Calculated properties

DFT (LDA) run on hafnium disilicide (HfSi2) (space group C2/c), In-on-Si substitution (next to 4 Hf and 4 Si), site fraction 1/20 finished: density of states within about 0.4 eV of the Fermi energy = 0.237 states/eV per atom
DFT-r2SCAN run on (100)-oriented CaPdAuAg surface (space group I-4m2), film 4.2 angstroms in thickness finished: density of states within about 0.2 eV of the Fermi energy = 0.332 states/eV per atom
r²SCAN+rVV10 run on Co2AlGe (space group P4/mmm), In-on-Ge substitution, site fraction 1/8 (remark: doubtful: the cells may be in different spin or electronic states, so their differences needn't come from the stated change) finished: density of states within about 0.4 eV of the Fermi energy = 0.308 states/eV per atom
r²SCAN+SOC run on TiCu4 (space group I4/m), Mo substituting for Ti, 1 in 6 (remark: doubtful: it includes the strain energy of another functional's geometry) finished: substitutional energy = 2.14 eV